Simulation summary

clean Ge(001)-(2×1), reaction NH3(g) → NH2* + H* (dissociative adsorption) at neighbouring atoms of two dimers in one row (bare Ge and bare Ge), surface supercell of 2.56 nm² by rev-vdW-DF2//r²SCAN+rVV10 (remark: r2SCAN+rVV10 missed its lab check on barriers) -> ΔE‡ (from the adsorbed state) 1.26 eV, ETS relative to separated reactants 0.25 eV, reverse barrier height Eb,rev 0.73 eV
hydroxylated α-cristobalite SiO2(101) (single silanols, 4.9 OH/nm²), reaction O-AlMe(OiPr)* + NH2 → O-Al(OiPr)(CH2)* + NH3 (hydrogen abstraction by a radical; following O-H* + AlMe2(OiPr) → O-AlMe(OiPr)* + CH4; the grafted Al is bonded to one O and one OH of the surface), simulation cell of area 1.63 nm² by rev-vdW-DF2//r²SCAN+rVV10 (remark: not checked against measurements; a lower path may exist; depends by tenths of an eV on whether the radical is hydrogen-bonded; depends on whether the radical takes a hydrogen bond) -> intrinsic activation energy (adsorbed state to transition state) 0.07 eV, TS energy relative to isolated reactants -0.01 eV, reverse barrier from the adsorbed products 1.05 eV, overall kinetic barrier (largest E_later − E_earlier over all pairs of states, counting desorption) 0.68 eV